Calculated properties

HSE06 predicts that a Pb(Si) center in ordered Ge0.25Si0.75 (space group P-4m2) (ordered alloy, Wyckoff 2g, site coordination 2 Si + 2 Ge, d_avg = 2.38 Å) has a distance from the Pb atom to its nearest neighbour, Si (charge 0) of 2.57 Å and a displacement of the Pb atom from the lattice site (charge 0) of 0.01 Å. HSE06 gives a Pb(C) center in 3C-CSi (space group F-43m) a distance from the Pb atom to its nearest neighbour, Si (charge +3) of 2.42 Å, a displacement of the Pb atom from the lattice site (charge +3) of 0.00 Å, a distance from the Pb atom to its nearest neighbour, Si (charge +2) of 2.34 Å, a displacement of the Pb atom from the lattice site (charge +2) of 0.06 Å, a distance from the Pb atom to its nearest neighbour, Si (charge +1) of 2.32 Å and a displacement of the Pb atom from the lattice site (charge +1) of 0.07 Å.